First-principles data

DFT-r2SCAN predicts that CaTaAs2 [R-3m] has an imaginary part of the interband dielectric function at 0.5 eV of 19, an imaginary part of the interband dielectric function at 0.75 eV of 19, an imaginary part of the interband dielectric function at 1 eV of 19, an imaginary part of the interband dielectric function at 1.25 eV of 15, an imaginary part of the interband dielectric function at 1.5 eV of 12 and an imaginary part of the interband dielectric function at 2 eV of 6.4.

DFT-r2SCAN gives La2Cu2Ag3 [C2/m] an imaginary part of the interband dielectric function at 3 eV of 8.9 and an imaginary part of the interband dielectric function at 5 eV of 5.4.